Computed values

crystal  symmetry  theory  bulk modulus [GPa]
Pb₃S₂Se  P3̄m1, trigonal  PET-OMAD-S (machine-learned potential)  51
Zr4C2TeSe  P-6m2  MACE-MPA-0 (machine-learned potential)  150